First-principles data

M06-2X predicts that alpha-LiIO$_{3}$ (+1.6% biaxial strain in the (0001) plane, other dimensions held) has a calculated band gap of 8.50 eV. Experiment gives unstrained LiIO3 (P63) an optical gap of 4.0 eV (single crystal, approximate one-photon absorption edge).